Simulation summary

When a single gas-phase pair of neutral Cd and Cs atoms (energies in the center-of-mass system, collision at zero impact parameter, lowest state found) is calculated with scalar-relativistic r²SCAN (remark: not checked against measurements), the distance of closest approach (at 1 eV) is 2.773 Å, the distance of closest approach (at 3 eV) is 2.352 Å, the distance of closest approach (at 10 eV) is 1.930 Å, the distance of closest approach (at 30 eV) is 1.590 Å, the distance of closest approach (at 100 eV) is 1.259 Å and the distance of closest approach (at 300 eV) is 1.000 Å.
We ran scalar-relativistic ωB97M-V on a single gas-phase pair of neutral Kr and Ta atoms (energies in the center-of-mass system, collision at zero impact parameter, lowest state found) (remark: not checked against measurements; lacks spin-orbit coupling, which matters here) and found that its distance of closest approach (at 1 eV) is 2.401 Å, its distance of closest approach (at 3 eV) is 2.102 Å, its distance of closest approach (at 10 eV) is 1.790 Å, its distance of closest approach (at 30 eV) is 1.499 Å and its distance of closest approach (at 100 eV) is 1.190 Å.
We ran scalar-relativistic MP2 on a single gas-phase pair of neutral F and V atoms (energies in the center-of-mass system, collision at zero impact parameter, lowest state found) (remark: not checked against measurements) and found that its distance of closest approach (at 1 eV) is 1.294 Å, its distance of closest approach (at 3 eV) is 1.248 Å, its distance of closest approach (at 10 eV) is 1.141 Å, its distance of closest approach (at 30 eV) is 0.978 Å, its distance of closest approach (at 100 eV) is 0.752 Å and its distance of closest approach (at 300 eV) is 0.567 Å.
We ran scalar-relativistic PBE0 on a single gas-phase pair of neutral Na and Ca atoms (energies in the center-of-mass system, collision at zero impact parameter, lowest state found) (remark: not checked against measurements) and found that its distance of closest approach (at 1 eV) is 2.482 Å, its distance of closest approach (at 3 eV) is 1.996 Å, its distance of closest approach (at 10 eV) is 1.528 Å, its distance of closest approach (at 30 eV) is 1.208 Å, its distance of closest approach (at 100 eV) is 0.863 Å and its distance of closest approach (at 300 eV) is 0.609 Å.
When an isolated pair of neutral Lu and Os atoms (lowest electronic state found, head-on collision, by centre-of-mass energy) is calculated with scalar-relativistic Hartree-Fock (remark: not checked against measurements), the distance of closest approach (at 300 eV) is 0.975 Å, the distance of closest approach (at 1000 eV) is 0.754 Å and the distance of closest approach (at 3000 eV) is 0.575 Å.
We ran scalar-relativistic r²SCAN on an isolated pair of neutral Al and Fe atoms (lowest electronic state found, head-on collision, by centre-of-mass energy) (remark: not checked against measurements) and found that its distance of closest approach (at 1000 eV) is 0.4381 Å and its distance of closest approach (at 3000 eV) is 0.2897 Å.
When a single gas-phase pair of neutral He and Ti atoms (energies in the center-of-mass system, collision at zero impact parameter, lowest state found) is calculated with scalar-relativistic Hartree-Fock (remark: not checked against measurements), the distance of closest approach (at 1 eV) is 1.918 Å, the distance of closest approach (at 3 eV) is 1.436 Å, the distance of closest approach (at 10 eV) is 1.111 Å, the distance of closest approach (at 30 eV) is 0.832 Å, the distance of closest approach (at 100 eV) is 0.551 Å and the distance of closest approach (at 300 eV) is 0.3676 Å.
When a single gas-phase pair of neutral Ba and Os atoms (energies in the center-of-mass system, collision at zero impact parameter, lowest state found) is calculated with scalar-relativistic MP2 (remark: not checked against measurements; lacks spin-orbit coupling, which matters here; far from CCSD(T), as second order isn't enough), the distance of closest approach (at 1 eV) is 1.860 Å, the distance of closest approach (at 3 eV) is 1.803 Å and the distance of closest approach (at 10 eV) is 1.671 Å.
When a single gas-phase pair of neutral Ga and Se atoms (energies in the center-of-mass system, collision at zero impact parameter, lowest state found) is calculated with scalar-relativistic CCSD(T) (remark: not checked against measurements), the distance of closest approach (at 1 eV) is 1.694 Å, the distance of closest approach (at 3 eV) is 1.627 Å, the distance of closest approach (at 10 eV) is 1.477 Å, the distance of closest approach (at 30 eV) is 1.273 Å, the distance of closest approach (at 100 eV) is 1.016 Å and the distance of closest approach (at 300 eV) is 0.802 Å.
When a single gas-phase pair of neutral H and N atoms (energies in the center-of-mass system, collision at zero impact parameter, lowest state found) is calculated with scalar-relativistic ωB97M-V (remark: not checked against measurements), the distance of closest approach (at 1000 eV) is 0.0700 Å.
We ran scalar-relativistic MP2 on a single gas-phase pair of neutral V and Hf atoms (energies in the center-of-mass system, collision at zero impact parameter, lowest state found) (remark: not checked against measurements; lacks spin-orbit coupling, which matters here) and found that its distance of closest approach (at 100 eV) is 1.030 Å.
We ran scalar-relativistic Hartree-Fock on a single gas-phase pair of neutral He and Sb atoms (energies in the center-of-mass system, collision at zero impact parameter, lowest state found) (remark: not checked against measurements) and found that its distance of closest approach (at 1 eV) is 2.197 Å, its distance of closest approach (at 3 eV) is 1.749 Å, its distance of closest approach (at 10 eV) is 1.233 Å, its distance of closest approach (at 30 eV) is 0.957 Å, its distance of closest approach (at 100 eV) is 0.686 Å and its distance of closest approach (at 300 eV) is 0.462 Å.
When a single gas-phase pair of neutral V and Ga atoms (energies in the center-of-mass system, collision at zero impact parameter, lowest state found) is calculated with scalar-relativistic CCSD(T) (remark: not checked against measurements), the distance of closest approach (at 1 eV) is 1.914 Å, the distance of closest approach (at 3 eV) is 1.772 Å, the distance of closest approach (at 30 eV) is 1.264 Å, the distance of closest approach (at 100 eV) is 0.991 Å, the distance of closest approach (at 300 eV) is 0.746 Å and the distance of closest approach (at 1000 eV) is 0.528 Å.
When a single gas-phase pair of neutral He and Fe atoms (energies in the center-of-mass system, collision at zero impact parameter, lowest state found) is calculated with scalar-relativistic LDA (remark: not checked against measurements), the distance of closest approach (at 1000 eV) is 0.2188 Å and the distance of closest approach (at 3000 eV) is 0.1177 Å.
When a single gas-phase pair of neutral Ru and Pt atoms (energies in the center-of-mass system, collision at zero impact parameter, lowest state found) is calculated with scalar-relativistic MP2 (remark: not checked against measurements; lacks spin-orbit coupling, which matters here), the distance of closest approach (at 30 eV) is 1.416 Å and the distance of closest approach (at 100 eV) is 1.183 Å.
When a single gas-phase pair of neutral Ne and Sb atoms (energies in the center-of-mass system, collision at zero impact parameter, lowest state found) is calculated with scalar-relativistic LDA (remark: not checked against measurements), the distance of closest approach (at 1 eV) is 2.208 Å, the distance of closest approach (at 3 eV) is 1.829 Å, the distance of closest approach (at 10 eV) is 1.484 Å, the distance of closest approach (at 30 eV) is 1.229 Å, the distance of closest approach (at 100 eV) is 0.972 Å and the distance of closest approach (at 300 eV) is 0.729 Å.
We ran scalar-relativistic Hartree-Fock on a single gas-phase pair of neutral Au and Tl atoms (energies in the center-of-mass system, collision at zero impact parameter, lowest state found) (remark: not checked against measurements) and found that its distance of closest approach (at 300 eV) is 1.064 Å, its distance of closest approach (at 1000 eV) is 0.804 Å and its distance of closest approach (at 3000 eV) is 0.602 Å.
When a single gas-phase pair of neutral S and Rh atoms (energies in the center-of-mass system, collision at zero impact parameter, lowest state found) is calculated with scalar-relativistic LDA (remark: not checked against measurements), the distance of closest approach (at 1 eV) is 1.536 Å, the distance of closest approach (at 3 eV) is 1.490 Å, the distance of closest approach (at 10 eV) is 1.380 Å, the distance of closest approach (at 30 eV) is 1.215 Å, the distance of closest approach (at 100 eV) is 0.993 Å and the distance of closest approach (at 300 eV) is 0.783 Å.
We ran scalar-relativistic r²SCAN on a single gas-phase pair of neutral Si and Au atoms (energies in the center-of-mass system, collision at zero impact parameter, lowest state found) (remark: not checked against measurements) and found that its distance of closest approach (at 1000 eV) is 0.578 Å and its distance of closest approach (at 3000 eV) is 0.4043 Å.
We ran scalar-relativistic MP2 on an isolated pair of neutral Br and Pd atoms (lowest electronic state found, head-on collision, by centre-of-mass energy) (remark: not checked against measurements) and found that its distance of closest approach (at 1000 eV) is 0.649 Å.
We ran scalar-relativistic r²SCAN on a single gas-phase pair of neutral Ni and Rh atoms (energies in the center-of-mass system, collision at zero impact parameter, lowest state found) (remark: not checked against measurements) and found that its distance of closest approach (at 1 eV) is 1.677 Å, its distance of closest approach (at 3 eV) is 1.604 Å, its distance of closest approach (at 10 eV) is 1.456 Å, its distance of closest approach (at 30 eV) is 1.266 Å, its distance of closest approach (at 100 eV) is 1.030 Å and its distance of closest approach (at 300 eV) is 0.812 Å.
We ran scalar-relativistic ωB97M-V on a single gas-phase pair of neutral Sr and Zr atoms (energies in the center-of-mass system, collision at zero impact parameter, lowest state found) (remark: not checked against measurements) and found that its distance of closest approach (at 1 eV) is 2.419 Å, its distance of closest approach (at 3 eV) is 2.074 Å, its distance of closest approach (at 10 eV) is 1.770 Å, its distance of closest approach (at 30 eV) is 1.485 Å, its distance of closest approach (at 100 eV) is 1.179 Å and its distance of closest approach (at 300 eV) is 0.909 Å.
When a single gas-phase pair of neutral In and La atoms (energies in the center-of-mass system, collision at zero impact parameter, lowest state found) is calculated with scalar-relativistic CCSD(T) (remark: not checked against measurements), the distance of closest approach (at 1 eV) is 2.332 Å, the distance of closest approach (at 3 eV) is 2.160 Å, the distance of closest approach (at 10 eV) is 1.895 Å, the distance of closest approach (at 30 eV) is 1.605 Å, the distance of closest approach (at 100 eV) is 1.271 Å and the distance of closest approach (at 300 eV) is 1.001 Å.
When an isolated pair of neutral Lu and Bi atoms (lowest electronic state found, head-on collision, by centre-of-mass energy) is calculated with scalar-relativistic ωB97M-V (remark: not checked against measurements; lacks spin-orbit coupling, which matters here), the distance of closest approach (at 1 eV) is 2.167 Å, the distance of closest approach (at 3 eV) is 2.058 Å, the distance of closest approach (at 10 eV) is 1.848 Å, the distance of closest approach (at 30 eV) is 1.594 Å and the distance of closest approach (at 100 eV) is 1.294 Å.
We ran scalar-relativistic r²SCAN on a single gas-phase pair of neutral Nb and Pt atoms (energies in the center-of-mass system, collision at zero impact parameter, lowest state found) (remark: not checked against measurements) and found that its distance of closest approach (at 300 eV) is 0.956 Å, its distance of closest approach (at 1000 eV) is 0.724 Å and its distance of closest approach (at 3000 eV) is 0.530 Å.
We ran scalar-relativistic CCSD(T) on a single gas-phase pair of neutral Na and Se atoms (energies in the center-of-mass system, collision at zero impact parameter, lowest state found) (remark: not checked against measurements) and found that its distance of closest approach (at 1000 eV) is 0.454 Å and its distance of closest approach (at 3000 eV) is 0.2992 Å.
We ran scalar-relativistic ωB97M-V on a single gas-phase pair of neutral H and S atoms (energies in the center-of-mass system, collision at zero impact parameter, lowest state found) (remark: not checked against measurements) and found that its distance of closest approach (at 1000 eV) is 0.1177 Å and its distance of closest approach (at 3000 eV) is 0.0543 Å.
We ran scalar-relativistic MP2 on a single gas-phase pair of neutral N and Cs atoms (energies in the center-of-mass system, collision at zero impact parameter, lowest state found) (remark: not checked against measurements) and found that its distance of closest approach (at 1000 eV) is 0.4606 Å and its distance of closest approach (at 3000 eV) is 0.2954 Å.
When a single gas-phase pair of neutral N and Co atoms (energies in the center-of-mass system, collision at zero impact parameter, lowest state found) is calculated with scalar-relativistic Hartree-Fock (remark: not checked against measurements), the distance of closest approach (at 10 eV) is 1.191 Å, the distance of closest approach (at 30 eV) is 0.939 Å, the distance of closest approach (at 100 eV) is 0.709 Å, the distance of closest approach (at 300 eV) is 0.538 Å, the distance of closest approach (at 1000 eV) is 0.3603 Å and the distance of closest approach (at 3000 eV) is 0.2236 Å.
When a single gas-phase pair of neutral Li and Sc atoms (energies in the center-of-mass system, collision at zero impact parameter, lowest state found) is calculated with scalar-relativistic MP2 (remark: not checked against measurements), the distance of closest approach (at 1000 eV) is 0.2513 Å and the distance of closest approach (at 3000 eV) is 0.1353 Å.
We ran scalar-relativistic Hartree-Fock on a single gas-phase pair of neutral In and Tl atoms (energies in the center-of-mass system, collision at zero impact parameter, lowest state found) (remark: not checked against measurements; lacks spin-orbit coupling, which matters here) and found that its distance of closest approach (at 1 eV) is 2.343 Å, its distance of closest approach (at 3 eV) is 2.128 Å, its distance of closest approach (at 10 eV) is 1.849 Å, its distance of closest approach (at 30 eV) is 1.581 Å and its distance of closest approach (at 100 eV) is 1.293 Å.
When a single gas-phase pair of neutral B and Rh atoms (energies in the center-of-mass system, collision at zero impact parameter, lowest state found) is calculated with scalar-relativistic LDA (remark: not checked against measurements), the distance of closest approach (at 1 eV) is 1.218 Å, the distance of closest approach (at 3 eV) is 1.184 Å, the distance of closest approach (at 10 eV) is 1.099 Å, the distance of closest approach (at 30 eV) is 0.965 Å, the distance of closest approach (at 100 eV) is 0.776 Å and the distance of closest approach (at 300 eV) is 0.579 Å.